PBEsol gives Mn2LaGe2 (I4/mmm) (AFM, alternating (001) planes) a mean atomic volume of 17.5 Å³ per atom.